FeGa₂TeO₈ (Cmmm) was studied in r²SCAN+U, where its N(EF) including spin-orbit coupling equals 0.19 per eV per atom.

Co₂NiPtN (P4/mmm) was studied in r2SCAN meta-GGA, where its N(EF) including spin-orbit coupling equals 0.87 per eV per atom and its E_coh (SOC) equals 4.76 eV atom⁻¹.

Within r2SCAN meta-GGA, HfBi (P2₁3) is found to have a N(EF) including spin-orbit coupling of 0.42 per eV per atom.

Ta₂VW₃ (P4/mmm) was studied in r2SCAN meta-GGA, where its N(EF) including spin-orbit coupling equals 0.82 per eV per atom and its E_coh (SOC) equals 7.14 eV atom⁻¹.

Within r2SCAN meta-GGA, La6IrGe2 (P-62m) is found to have a N(EF) including spin-orbit coupling of 1.21 per eV per atom.

HfZr₂Co (Pnma) was studied in r2SCAN meta-GGA, where its N(EF) including spin-orbit coupling equals 1.20 per eV per atom and its E_coh (SOC) equals 5.57 eV atom⁻¹.

Zr₃Pd₄Sb₄ (Pm) was studied in r2SCAN meta-GGA, where its N(EF) including spin-orbit coupling equals 0.19 per eV per atom.

Ba₈Au₂S (C2/m) was studied in r2SCAN meta-GGA, where its N(EF) including spin-orbit coupling equals 0.75 per eV per atom.

Within r²SCAN+rVV10, RuSb2Te (Immm) is found to have a N(EF) including spin-orbit coupling of 0.06 per eV per atom.

LiOsO₄ (P2/c) was studied in r2SCAN meta-GGA, where its N(EF) including spin-orbit coupling equals 0.30 per eV per atom and its E_coh (SOC) equals 4.83 eV atom⁻¹.

Sc4Cu3Au2 (C2/m) was studied in r2SCAN meta-GGA, where its N(EF) including spin-orbit coupling equals 0.57 per eV per atom.

Within r2SCAN meta-GGA, CaLaSn₆ (P4/mmm) is found to have a N(EF) including spin-orbit coupling of 0.47 per eV per atom.

Na₃Hg₂ (P4₂/mnm) was studied in r2SCAN meta-GGA, where its N(EF) including spin-orbit coupling equals 0.34 per eV per atom.

Within r2SCAN meta-GGA, TaPd4In (C2/m) is found to have a N(EF) including spin-orbit coupling of 0.54 per eV per atom.

Hf2TiNi2 (P4/mbm) was studied in r2SCAN meta-GGA, where its N(EF) including spin-orbit coupling equals 0.97 per eV per atom and its E_coh (SOC) equals 5.50 eV atom⁻¹.

Ce2Re3Si5 (P4/mnc) was studied in r2SCAN meta-GGA, where its N(EF) including spin-orbit coupling equals 0.74 per eV per atom.